Simulation summary

Task: estimate the r2SCAN+SOC result for LaAgSeS (P3m1).
Answer: hole mass (harmonic mean over directions) 0.616 m_e

Q: What does vdW-DF-cx give for tetragonal AlAsO$_{4}$ (I4$_{1}$/amd, No. 141)?
A: The hole mass (harmonic mean over directions) is 1.687 m_e.

Q: What does r2SCAN meta-GGA give for SrBiSe3 (C2/m)?
A: The hole mass (harmonic mean over directions) is 0.352 m_e.

Task: estimate the MS1 result for monoclinic MgCd$_{3}$Te$_{3}$Se (Pm, No. 6).
Answer: hole mass (harmonic mean over directions) 0.305 m_e

Task: estimate the rSCAN result for tetragonal RbKCa$_{2}$P$_{2}$ (P4mm, No. 99).
Answer: hole mass (harmonic mean over directions) 1.088 m_e

Q: What does rMGGAC give for trigonal CaRhO$_{6}$Cl (P312, No. 149)?
A: The hole mass (harmonic mean over directions) is 2.276 m_e.

Task: estimate the PBEsol+D3 result for cubic ordered Sr$_{0.75}$Ca$_{0.25}$Cl$_{2}$ (Pm-3m, No. 221).
Answer: hole mass (harmonic mean over directions) 1.012 m_e

Task: estimate the DFT (PBEsol) result for Cs2KLaI6 (Fm-3m) (remark: doubtful).
Answer: hole mass (harmonic mean over directions) 1.302 m_e

Q: What does r2SCAN+D3(BJ) give for orthorhombic MgAlInS$_{4}$ (P222, No. 16)?
A: The hole mass (harmonic mean over directions) is 1.299 m_e, the highest zone-centre vibration of the computed cell is 464.6 cm⁻¹ and the energy of mixing from MgIn2S4 and MgAl2S4 in the P-42m structure is -4.047 meV/atom.

Q: What does r2SCAN meta-GGA give for ZrSn3S6Se2 (C2/m) (remark: doubtful)?
A: The hole mass (harmonic mean over directions) is 0.760 m_e.

Task: estimate the DFT (PBEsol) result for K2H2Te (C2/c) (remark: doubtful).
Answer: hole mass (harmonic mean over directions) 3.227 m_e

Task: estimate the TASK result for orthorhombic CdHg$_{2}$ZnSTe$_{3}$ (Amm2, No. 38) (remark: doubtful: the gap is so narrow that the bands may be inverted).
Answer: hole mass (harmonic mean over directions) 0.110 m_e

Q: What does DFT (PBEsol) give for tetragonal ordered Rb$_{0.5}$K$_{1.5}$S (P-4m2, No. 115)?
A: The hole mass (harmonic mean over directions) is 2.681 m_e, the shear modulus (Hill average) is 9.24 GPa, the Young's modulus (Hill average) is 24.00 GPa, the elastic constant C11 is 31.86 GPa and the elastic constant C12 is 15.55 GPa.

Task: estimate the r2SCAN meta-GGA result for YSc4InN6 (P3m1).
Answer: hole mass (harmonic mean over directions) 0.413 m_e

Q: What does rev-vdW-DF2 give for orthorhombic SnHg$_{2}$Cd$_{2}$S$_{5}$ (Imm2, No. 44) (remark: doubtful: the gap is so narrow that the bands may be inverted)?
A: The hole mass (harmonic mean over directions) is 1.996 m_e.

Q: What does HSE06+D3(BJ) give for Na2ThCl6 (P-31m)?
A: The hole mass (harmonic mean over directions) is 1.415 m_e, the shear modulus (Hill average) is 7.37 GPa, the Young's modulus (Hill average) is 18.94 GPa, the elastic constant C11 is 33.01 GPa, the elastic constant C12 is 11.30 GPa and the elastic constant C13 is 6.82 GPa.

Q: What does HSE06 hybrid DFT give for cubic GaSbO$_{4}$ (F-43m, No. 216) (remark: doubtful)?
A: The hole mass (harmonic mean over directions) is 2.530 m_e.

Q: What does r2SCAN meta-GGA give for hexagonal KHBr$_{2}$ (P6$_{3}$/mmc, No. 194)?
A: The hole mass (harmonic mean over directions) is 1.524 m_e.

Q: What does MS-B86bl give for tetragonal RbAgCl$_{2}$ (P4/nmm, No. 129)?
A: The hole mass (harmonic mean over directions) is 1.737 m_e.

Q: What does r2SCAN+D3(BJ)-ATM give for tetragonal SrMgO$_{2}$ (P4/mmm, No. 123)?
A: The hole mass (harmonic mean over directions) is 1.059 m_e.

Task: estimate the DFT (PBEsol) result for trigonal RbSrBiBr$_{6}$ (P312, No. 149) (remark: doubtful).
Answer: hole mass (harmonic mean over directions) 8.322 m_e

Q: What does AM05+U give for rhombohedral CdZn$_{2}$In$_{2}$O$_{6}$ (R3m, No. 160)?
A: The hole mass (harmonic mean over directions) is 1.011 m_e.

Q: What does r2SCAN meta-GGA give for monoclinic BeSnPAs (Cc, No. 9)?
A: The hole mass (harmonic mean over directions) is 0.214 m_e.

Task: estimate the DFT (PBEsol) result for tetragonal Cs$_{2}$CaI$_{2}$Cl$_{2}$ (I4/mmm, No. 139).
Answer: hole mass (harmonic mean over directions) 1.202 m_e and highest zone-centre vibration of the computed cell 255.5 cm⁻¹